Computed values

According to r2SCAN + SOC, electrons in the conduction band of chalcopyrite CuGaS2 has a (PF/τ)_max (300 K) of 1.6 ×10¹⁰ W/(m K² s), a (PF/τ)_max (600 K) of 4.5 ×10¹⁰ W/(m K² s) and a (PF/τ)_max (900 K) of 8.5 ×10¹⁰ W/(m K² s).

According to HSE06 + SOC, holes in Ba2SrBi2 (space group Cmc21) has a (PF/τ)_max (300 K) of 4.0 ×10¹⁰ W/(m K² s), a (PF/τ)_max (600 K) of 7.7 ×10¹⁰ W/(m K² s) and a (PF/τ)_max (900 K) of 11 ×10¹⁰ W/(m K² s).

At the HSE06 + SOC level, holes in C6H4Cu2N4S2 (space group P21/c) shows a (PF/τ)_max (300 K) of 11 ×10¹⁰ W/(m K² s), a (PF/τ)_max (600 K) of 30 ×10¹⁰ W/(m K² s) and a (PF/τ)_max (900 K) of 43 ×10¹⁰ W/(m K² s).

At the r2SCAN + SOC level, holes in Li4Sr3Sb4 (space group Immm) (remark: The undoped crystal's own electrons and holes change the coefficient by 10 μV/K or more up to 10²⁰ per cm³ at 300 K, up to 10²¹ at 600 K and up to 10²¹ at 900 K, and the second set's often at heavier doping and lower temperature too. Those values, of which some even have their sign reversed, hang on the overlap, and on giving electrons and holes the same relaxation time. r2SCAN can close a real gap. HSE06 gives these bands no gap) shows a (PF/τ)_max (300 K) of 2.4 ×10¹⁰ W/(m K² s), a (PF/τ)_max (600 K) of 4.9 ×10¹⁰ W/(m K² s) and a (PF/τ)_max (900 K) of 5.9 ×10¹⁰ W/(m K² s).

At the r2SCAN + SOC level, holes in Na2TiF6 (space group P321) (remark: The holes are so heavy that they may hop rather than move in bands, which the calculation assumes) shows a (PF/τ)_max (300 K) of 2.1 ×10¹⁰ W/(m K² s), a (PF/τ)_max (600 K) of 1.7 ×10¹⁰ W/(m K² s) and a (PF/τ)_max (900 K) of 1.7 ×10¹⁰ W/(m K² s).

At the r2SCAN + SOC level, electrons in the conduction band of AgRhS2 (space group R-3m) (remark: The undoped crystal's own electrons and holes change the coefficient by 10 μV/K or more up to 10¹⁸ per cm³ at 900 K, and the second set's often at heavier doping and lower temperature too. Those values hang on the gap, and on giving electrons and holes the same relaxation time. r2SCAN usually makes a gap too narrow. HSE06 gives these bands a gap of 1.64 eV) shows a (PF/τ)_max (300 K) of 15 ×10¹⁰ W/(m K² s), a (PF/τ)_max (600 K) of 42 ×10¹⁰ W/(m K² s) and a (PF/τ)_max (900 K) of 83 ×10¹⁰ W/(m K² s).

At the r2SCAN + SOC level, electrons in the conduction band of Mg4N4Ti (space group P-1) shows a (PF/τ)_max (300 K) of 3.1 ×10¹⁰ W/(m K² s), a (PF/τ)_max (600 K) of 8.5 ×10¹⁰ W/(m K² s) and a (PF/τ)_max (900 K) of 15 ×10¹⁰ W/(m K² s).

At the HSE06 + SOC level, holes in MgZn2Te3 (space group Cc) shows a (PF/τ)_max (300 K) of 6.4 ×10¹⁰ W/(m K² s), a (PF/τ)_max (600 K) of 18 ×10¹⁰ W/(m K² s) and a (PF/τ)_max (900 K) of 32 ×10¹⁰ W/(m K² s).

According to r2SCAN + SOC, p-type transport in Cl4Ta (space group C2/m) (remark: The undoped crystal's own electrons and holes change the coefficient by 10 μV/K or more up to 10¹⁹ per cm³ at 900 K, and the second set's often at heavier doping and lower temperature too. Those values, of which some even have their sign reversed, hang on the gap, and on giving electrons and holes the same relaxation time. r2SCAN usually makes a gap too narrow. HSE06 gives these bands a gap of 2.09 eV; The holes are so heavy that they may hop rather than move in bands, which the calculation assumes) has a (PF/τ)_max (300 K) of 0.93 ×10¹⁰ W/(m K² s), a (PF/τ)_max (600 K) of 0.48 ×10¹⁰ W/(m K² s) and a (PF/τ)_max (900 K) of 0.32 ×10¹⁰ W/(m K² s).

At the HSE06 + SOC level, electrons in the conduction band of Ca3Ga3O14SbSi2 (space group P321) shows a (PF/τ)_max (300 K) of 2.8 ×10¹⁰ W/(m K² s), a (PF/τ)_max (600 K) of 7.5 ×10¹⁰ W/(m K² s) and a (PF/τ)_max (900 K) of 13 ×10¹⁰ W/(m K² s).

At the HSE06 + SOC level, p-type transport in AsAuNa2 (space group Cmcm) shows a (PF/τ)_max (300 K) of 21 ×10¹⁰ W/(m K² s), a (PF/τ)_max (600 K) of 40 ×10¹⁰ W/(m K² s) and a (PF/τ)_max (900 K) of 56 ×10¹⁰ W/(m K² s).

According to r2SCAN + SOC, electrons in the conduction band of MgNa2Pb (space group P6_3/mmc) (remark: The undoped crystal's own electrons and holes change the coefficient by 10 μV/K or more up to 10²⁰ per cm³ at 300 K, up to 10²⁰ at 600 K and up to 10²⁰ at 900 K, and the second set's often at heavier doping and lower temperature too. Those values, of which some even have their sign reversed, hang on the overlap, and on giving electrons and holes the same relaxation time. r2SCAN can close a real gap. HSE06 gives these bands no gap) has a maximum PF/τ at 900 K with a Seebeck coefficient of at least 100 μV/K in magnitude of 49 ×10¹⁰ W/(m K² s).

At the r2SCAN + SOC level, p-type transport in BeSe2Zn (space group Pmn2_1) shows a (PF/τ)_max (300 K) of 4.3 ×10¹⁰ W/(m K² s), a (PF/τ)_max (600 K) of 14 ×10¹⁰ W/(m K² s) and a (PF/τ)_max (900 K) of 26 ×10¹⁰ W/(m K² s).

According to r2SCAN + SOC, holes in tetragonal LaVO4 (space group I41/amd) has a (PF/τ)_max (300 K) of 30 ×10¹⁰ W/(m K² s), a (PF/τ)_max (600 K) of 52 ×10¹⁰ W/(m K² s) and a (PF/τ)_max (900 K) of 61 ×10¹⁰ W/(m K² s).

According to r2SCAN + SOC, p-type transport in elpasolite Cl6Cs2NaTb has a (PF/τ)_max (300 K) of 25 ×10¹⁰ W/(m K² s), a (PF/τ)_max (600 K) of 37 ×10¹⁰ W/(m K² s) and a (PF/τ)_max (900 K) of 41 ×10¹⁰ W/(m K² s).

At the HSE06 + SOC level, p-type transport in GeS3Si (space group P2_1/c) shows a (PF/τ)_max (300 K) of 13 ×10¹⁰ W/(m K² s), a (PF/τ)_max (600 K) of 26 ×10¹⁰ W/(m K² s) and a (PF/τ)_max (900 K) of 31 ×10¹⁰ W/(m K² s).